First-principles data

CS2 [P42/mnm] | GLLB-SC (remark: doubtful) | reciprocal of the direction-averaged inverse hole effective mass 1.304 mₑ